Simulation summary

Calculations on a Cl atom (bonded to Hf, and to 2 La of the surface) of intact adsorbed HfCl4 on bare hexagonal La2O3(0001) (coverage 0.83 per nm²) with r²SCAN ΔSCF on r²SCAN+rVV10 geometries (remark: its lab check passed, but had no case like this; a little less sure, as it converged slowly) yield a core-level Cl 2p3/2 binding energy (from the vacuum level of the adsorbate-free surface, calibrated to one measured line) of 203.38 eV.
Calculations on an extra N atom in amorphous Ru72B28 (in one cell, at the highest saddle of the easiest endless path, with nearby atoms Ru 1.90, Ru 1.92, Ru 2.00, Ru 2.03, B 2.05 Å away, without zero-point energy) with PBEsol on rescaled r²SCAN geometries (remark: not checked against measurements; for H in metallic glasses such barriers are mostly above the measured ones; a learned potential made the glass) yield an activation energy of permeation (per atom, from N2 gas) of 1.54 eV.
With HSE06-D3(BJ)//r²SCAN+rVV10, we obtain for the etch step (*N)(*O)2Si(OH) + H2O(g) → (*N)(*O)Si(OH)2 + *OH (H2O breaking the Si-O back bond, with a neighbouring group of the surface as the proton's relay) on non-crystalline Si<sub>2</sub>N<sub>2</sub>O with functional groups at areal densities of 1.7 nm⁻² (NH<sub>2</sub>), 3.4 nm⁻² (OH) and 3.4 nm⁻² (NH) (four-coordinate Si site, Si-O = 1.62/1.63/1.63 Å and Si-N = 1.71 Å in the initial state, 1.63 Å bond dissociates, 1.18 nm² periodic cell) (remark: r2SCAN+rVV10 missed its lab check on barriers; a lower path may exist; its edge-sharing tetrahedra may be unusually reactive; one patch of a glass that a learned potential made; one site of one small amorphous model; the surface is metastable, as it has a lower form) an activation barrier (from the adsorbed state) of 2.79 eV, a transition-state energy (relative to the separated reactants) of 1.86 eV and a reverse barrier of 1.72 eV.
Calculations on the vapor-phase conversion of ScBr<sub>3</sub> and SiCl<sub>4</sub> into ScBr<sub>2</sub>Cl and SiBrCl<sub>3</sub> by exchange of ligands with ωB97M-V//ωB97X-D3(BJ) (remark: not checked against measurements) yield a reaction enthalpy at 298 K of 7.5 kJ/mol, a Gibbs energy of reaction at 100 °C and 1 bar of -1.1 kJ/mol, a Gibbs energy of reaction at 200 °C and 1 bar of -3.4 kJ/mol, a Gibbs energy of reaction at 300 °C and 1 bar of -5.8 kJ/mol and a Gibbs energy of reaction at 400 °C and 1 bar of -8.1 kJ/mol.
Calculations on the H<sub>i</sub> defect in h-BN [No. 194] (net magnetization 1 μB (q = 0), 0 μB (q = -1)) with hybrid DFT (HSE06) (remark: one charge is never the lowest (negative U); the carrier moves to other atoms on the way, and a lower barrier may exist; such barriers missed their lab check, and real ones can be far lower) yield a classical capture barrier from the configuration-coordinate curves (hole capture at charge -1) of 2.11 eV and a Marcus capture barrier (hole capture at charge -1) of 0.58 eV.
Calculations on Li<sub>i</sub>–S<sub>O</sub> in monoclinic HfO<sub>2</sub> [No. 14] (charge +1, on the O site with 3 Hf at 2.04 to 2.14 Å, atom: Li with 4 O at 1.82 to 2.14 Å, 3 Hf at 2.49 to 2.83 Å and 1 S at 2.68 Å, part of the defect) with HSE06 ΔSCF on r²SCAN geometries (remark: such values missed their lab check, which had only other elements) yield a core-level Li 1s binding-energy shift (relative to Li on Hf's site at charge -3) of 1.24 eV.
With r²SCAN+rVV10//rev-vdW-DF2, we obtain for Si<sub>2</sub>Cl<sub>6</sub>* → 2 SiCl<sub>3</sub>* over Si-terminated tetragonal MoSi<sub>2</sub>(112) bearing 12.1 F atoms/nm² (slab cell with a surface area of 1.24 nm²) (remark: the same calculation in rev-vdW-DF2 missed its lab check on clean surfaces' barriers; the surface itself rearranges; may include a further rebuilding of the surface; the clean surface's value is doubtful; only an estimate, as no saddle converged; it binds differently on the clean surface) an energy of the transition state less that on the clean surface, both relative to the gas of 2.25 eV.
With transition-state theory with Eckart tunneling on PW6B95-D3(BJ)//ωB97X-D3(BJ), we obtain for the ligand exchange Ir(hfac)(CO)<sub>2</sub> + Al(CH<sub>3</sub>)<sub>3</sub> → Ir(CH<sub>3</sub>)(CO)<sub>2</sub> + Al(hfac)(CH<sub>3</sub>)<sub>2</sub> in the gas phase (hfac: hexafluoroacetylacetonate) (remark: not checked against measurements; overstated, as the saddle lies below the reactants; the pair may be trapped as a complex) a log10 of the rate constant in cm³ molecule⁻¹ s⁻¹ (100 °C, high-pressure limit) of -18.0, a log10 of the rate constant in cm³ molecule⁻¹ s⁻¹ (200 °C, high-pressure limit) of -17.5, a log10 of the rate constant in cm³ molecule⁻¹ s⁻¹ (300 °C, high-pressure limit) of -17.1 and a log10 of the rate constant in cm³ molecule⁻¹ s⁻¹ (400 °C, high-pressure limit) of -16.9.
With RPBE-D3//r²SCAN+rVV10, we obtain for CO adsorbed on bare amorphous Al2O3 (coverage 0.90 per nm², intact) (remark: not checked against measurements; one small patch, and a learned potential made the glass) an adsorption energy (negative if bound) of -0.55 eV.
Calculations on an ordered monolayer of the carboxylic acid C9H18O2 (R-COOH → RCOO* + H*, R = octyl, H* on a surface anion) on uncovered (110) surface of SnO<sub>2</sub> with the rutile structure (2-molecule cell, 3.11 molecules/nm²) with r²SCAN+rVV10 on rev-vdW-DF2 geometries (remark: this kind of calculation missed its lab check; sensitive to the slab's thickness; such changes were mostly too negative) yield a change in work function on coating (the step in the vacuum level, with no band bending) of -1.82 eV.
Calculations on the product complex of the gas-phase abstraction Pt(CH3)2(cod) + F → Pt(cyclo[CH2CH2CHCHCH2CHCHCH])(CH3)2 + HF (doublet; cod: 1,5-cyclooctadiene) with PW6B95-D3(BJ)//ωB97X-D3(BJ) (remark: not checked against measurements) yield an enthalpy at 298 K relative to the separated reactants of -223.7 kJ/mol.
Calculations on an ordered alloy with In on 1 of 16 Mo sites in Mo [Im-3m] (neutral Mo15In cell of symmetry Pm-3m, in tension along [100], other stresses relaxed) with DFT (r2SCAN) yield a distance between the Mo-Mo neighbours that the load stretches most (at 11.2% tensile strain) of 3.677 Å, a distance between the Mo-Mo neighbours that the load stretches most (at 12.5% tensile strain) of 3.733 Å and a distance between the Mo-Mo neighbours that the load stretches most (at 15% tensile strain) of 3.844 Å.
Calculations on the removal of one surface atom as CuCl(g) on Cu<sub>2</sub>O(111), initially unterminated, after 4.8 O/nm² were exchanged for 2 Cl each (1.24 nm² slab cell) with r²SCAN+rVV10 (remark: not checked against measurements; a rebuilt layer, which a real surface needn't reach; an upper bound) yield a removal energy (at the easiest site found, with any ligands taken from the surface) of 3.16 eV.
With r²SCAN+rVV10, we obtain for one Mg adatom on defective free-standing monolayer 1T-PtSe<sub>2</sub> (one Pt vacancy) (at the site where it settles coming from above) (remark: the spin state depends on the k-mesh) a Hirshfeld moment of Mg of 0.00 μB and a net spin moment of 0.0 μB.
Calculations on subsurface interstitial H under the ferromagnetic Ni(111) surface (2.1 H atoms/nm², most stable site 2.15 to 4.3 Å deep) with BEEF-vdW on rescaled rev-vdW-DF2 geometries yield an absorption energy (H taken from gaseous ½ H2, negative if exothermic) of 0.35 eV.
Calculations on an O atom (bonded to 1 Ga and 3 Zn at 1.89 to 2.09 Å) in amorphous Ga-Zn oxide (Ga:Zn = 1:2) (defect-free, quenched sample 7) with HSE06 on r²SCAN geometries (remark: such values missed their lab check; a learned potential made the glass) yield a quadrupole coupling C_Q of ¹⁷O of -2.22 MHz.